Simulation summary

Within HSE06 ΔSCF on r2SCAN+rVV10 geometries, an S atom (in ClOS; bonded to O and Cl, and to O of the surface) of reacted SOCl2 (split into ClOS (on Hf and O) and Cl (on Hf)) on clean (-111)-oriented monoclinic HfO2 surface (surface coverage 0.76 nm⁻²) (remark: its lab check passed, but had no case like this; other products may be lower; less sure, as electrons probably drifted into a level that the hole pulls down) is found to have an E_B(S 2p3/2) (adsorbate-free surface E_vac = 0, calibrated to one experimental line) of 173.11 eV.